Simulation summary

With optB88-vdW//rev-vdW-DF2, we obtain for NO adsorbed on the MeCp-precovered Rh(111) surface (1.9 MeCp/nm²) (lateral cell area: 1.57 nm²) (remark: the same calculation in rev-vdW-DF2 missed its lab check on clean surfaces) an adsorption energy (negative if bound) of -2.72 eV.
With HSE06 ΔSCF on r2SCAN+rVV10 geometries, we obtain for a C atom (bonded to 2 F and C) of intact adsorbed hexafluorobutadiene on bare monoclinic HfO2(001) (coverage 0.95 per nm²) (remark: not checked against measurements; the surface is metastable, as it has a lower form; at best metastable, as a reacted form is lower; a bond of the surface opens) a core-level C 1s binding-energy shift (relative to C bonded to 2 F and C in gaseous C4F6) of -0.66 eV.
Calculations on Mn at the Σ5 (001) twist grain boundary in bcc Mo (one solute atom per 0.99 nm²) with RPBE (remark: only its sign in r2SCAN was checked against measurements) yield a Rice-Wang change in the work of separation per solute atom (negative if embrittling) (solute left where the cleavage finds it) of -0.06 eV.
Calculations on a Li–Hf defect pair (LiAl–HfAl) in aluminum nitride (AlN) (charge +1, spin 1, about Cs symmetry, nucleus: Al with 4 N at 1.87 to 1.91 Å, 1.91 Å from the atom with the most spin, mean of 2 alike) with HSE06 yield a quadrupole coupling eQVzz/h of ²⁷Al of 6.47 MHz, a field-gradient asymmetry η of 0.06, a net spin on the atom (in its Voronoi cell) of 0.001 electrons, a net s spin on the atom (in its PAW sphere) of -0.003 electrons, a net p spin on the atom (in its PAW sphere) of -0.004 electrons and a net d spin on the atom (in its PAW sphere) of 0.004 electrons.
With HSE06, we obtain for Pt on Si's site next to interstitial F in diamond cubic Si (space group Fd-3m) (net spin 1 μB at charge 0 and 0 μB at charge -1, in a metastable form at charge 0) (remark: such barriers missed their lab check, and real ones can be far lower) a Marcus capture barrier (electron capture at charge 0) of 0.45 eV and a Marcus capture barrier (hole capture at charge -1) of 0.25 eV.
With r2SCAN, we obtain for boron arsenide (BAs) (space group F-43m) (uniaxial strain ⊥ (111), zero transverse strain) a strain energy (at 16.5% tensile strain) of 270.9 meV/atom and a strain energy (at 18% tensile strain) of 304.5 meV/atom.
With vdW-DF2, we obtain for adsorbed PH3 on clean RuO2(110) (coverage 0.85 per nm², reacted: split into PH2 (on O and Ru) and H (on Ru), 1 P-H bond opened) (remark: the same calculation in r2SCAN+rVV10 missed its lab check; other products may be lower) a reactive adsorption energy from the gas (negative if exothermic) of -1.32 eV.
Calculations on a Co substitutional on Ga (CoGa) in gallium nitride (GaN) (charge +1, spin 5/2, about C3v symmetry, nucleus: Ga with 4 N at 1.93 to 1.98 Å, 3.2 Å from the atom with the most spin, mean of 6 alike) with r2SCAN on HSE06 geometries yield a quadrupole coupling eQVzz/h of ⁶⁹Ga of 13.1 MHz and a net spin on the atom (in its Voronoi cell) of 0.011 electrons.